First-principles data

tetragonal Ti₂InAl in P4/mmm, (100) in-plane biaxial strain of -0.8%
functional: vdW-DF3-opt2
density of states within about 0.2 eV of the Fermi level: 0.834 states/eV per atom
mean Fermi velocity: 3.067 10⁵ m/s